Calculated properties

1. L10 MnGa (space group P4/mmm), at 300 K: DFT-r2SCAN cubic-to-harmonic force ratio in percent at classical thermal displacements 18, percentage contribution of four-phonon processes to the scattering of heat-carrying phonons 17, percentage of κ_lat carried by phonon coherences 0.00
2. sulphohalite (Na₆(SO₄)₂ClF), negative charge carriers (e⁻): HSE06+SOC Seebeck coefficient S at T = 900 K and doping concentration 1e+18 cm⁻³ -560 μV/K, Seebeck coefficient S at T = 900 K and doping concentration 1e+19 cm⁻³ -362 μV/K, Seebeck coefficient S at T = 900 K and doping concentration 1e+20 cm⁻³ -176 μV/K
3. Sr₃Ta₄O₁₂ (space group Im3̄, no. 204): DFT-r2SCAN transition temperature T_c calculated with μ* set to 0.10 0.00 K, transition temperature T_c calculated with μ* set to 0.16 0.00 K
4. Sr₆Se₅S (space group C2/m, no. 12), temp. 600 K: r2SCAN+rVV10 lattice contribution to the thermal conductivity 4.3 W/m·K, lattice thermal conductivity without isotope scattering 4.4 W/m·K, lattice thermal conductivity at a grain size of 100 nm 3.2 W/m·K, lattice component of thermal diffusivity 3.1 mm²/s, volumetric heat capacity at constant volume 1.38 MJ/(m³ K), heat-capacity-weighted phonon–phonon linewidth in per cent of frequency 2.2